YFe2SiP in No. 107 by r2SCAN → average partial charge on yttrium by Bader partitioning 1.70 e, average partial charge on iron by Bader partitioning 0.02 e, average partial charge on silicon by Bader partitioning -0.41 e, average partial charge on phosphorus by Bader partitioning -1.33 e
La4Ni2InGe4 in No. 12 by r2SCAN → average partial charge on lanthanum by Bader partitioning 1.38 e, average partial charge on nickel by Bader partitioning -0.53 e, average partial charge on indium by Bader partitioning -0.59 e, average partial charge on germanium by Bader partitioning -0.97 e
Sr2PtN2 in No. 139 by r2SCAN → average partial charge on strontium by Bader partitioning 1.49 e, average partial charge on platinum by Bader partitioning -0.11 e, average partial charge on nitrogen by Bader partitioning -1.43 e
Zr2Ir2Sn in No. 127 by r2SCAN → average partial charge on zirconium by Bader partitioning 1.73 e, average partial charge on iridium by Bader partitioning -1.66 e, average partial charge on tin by Bader partitioning -0.12 e